DFT results

Ba2ZnAsSb [P21/m]; HSE; mean Sb–neighbor distance (2 nearest neighbors) 2.726 Å